compound	space group	functional	volume per atom [Å³/atom]
rhombohedral ordered Ir₂Ge₀.₅Si₀.₅	R3̄m	PBE	15.6
orthorhombic PtNiSi₂	Pmn2₁	PET-OMAD-S (machine-learned potential)	13.4
In2GaAl4P7	Imm2	PBE	22.3
monoclinic SnGeSi₄N₈	Pm	PBE	11.9